rutile phase of TiO₂, (101) film at +3% biaxial strain, space group P1 | PBEsol (remark: not checked against measurements) | softest optical mode frequency at Γ (24 atoms per cell, LO-TO splitting not included): 33 1/cm | highest zone-centre optical phonon frequency in the 24-atom cell without LO-TO splitting: 767 1/cm
Ti-site co-substituted SrTiO₃ perovskite (1 In + 1 Nb, 4-f.u. cell), lowest arrangement found, stress-free, space group P1 | PBEsol (remark: not checked against measurements) | softest optical mode frequency at Γ (20 atoms per cell, LO-TO splitting not included): 34 1/cm | highest zone-centre optical phonon frequency in the 20-atom cell without LO-TO splitting: 806 1/cm